DFT results

[LAK on r2SCAN geometries] InGaZnO₄ with an amorphous structure, O atom (bonded to 2 In and 2 Zn; 2.81 Å from the defect) at an O vacancy holding two H (charge +2; as one H on metal and a hydroxyl; the missing O was bonded to 2 In, 1 Ga and 1 Zn; nearest metals Ga at 2.0 Å, In at 2.2 Å, Zn at 2.5 Å, In at 2.5 Å and Zn at 3.2 Å) (remark: such values missed their lab check; a learned potential made the glass; the sign means little, as η is near 1): ¹⁷O quadrupole coupling constant (C_Q) = -2.11 MHz
[HSE06 on r2SCAN geometries] amorphous In-Zn-O with In:Zn = 1:3, O atom (bonded to 3 In and 1 Zn; 3.13 Å from the defect) at an O vacancy holding one H (charge +1; as H on metal; the missing O was bonded to 1 In and 3 Zn; nearest metals Zn at 2.0 Å, Zn at 2.0 Å, In at 2.4 Å, Zn at 2.4 Å and Zn at 3.2 Å) (remark: such values missed their lab check; a learned potential made the glass): ¹⁷O quadrupole coupling constant (C_Q) = 3.29 MHz